First-principles data

The initial uptake of HfCl4 after the inhibitor (dimethylamino)trimethylsilane (100 Pa; a layer with a one-molecule gap in each cell wherever it stays, which leaves bare Al2O3 with none) on bare Cu(111) versus bare amorphous Al2O3 (precursor at 10 Pa) was studied in transition-state theory on rev-vdW-DF2//r2SCAN+rVV10 (no better than guessing on published processes) (remark: this method missed its lab check on sticking probabilities; first steps on ideal surfaces, not a film's selectivity; one patch of a glass that a learned potential made; the limits are for a further step that takes 1 s or no time; this approach missed its lab check on selectivity; uptake on bare Al2O3 may be too high), where its lower limit of log10 of the uptake rate on Cu(111) over that on bare Al2O3 (150 °C) equals -8.8, its lower limit of log10 of the uptake rate on Cu(111) over that on bare Al2O3 (250 °C) equals -10.2, its lower limit of log10 of the uptake rate on Cu(111) over that on bare Al2O3 (350 °C) equals -11.1, its upper limit of log10 of the uptake rate on Cu(111) over that on bare Al2O3 (150 °C) equals 0.0, its upper limit of log10 of the uptake rate on Cu(111) over that on bare Al2O3 (250 °C) equals 0.0 and its upper limit of log10 of the uptake rate on Cu(111) over that on bare Al2O3 (350 °C) equals -0.1.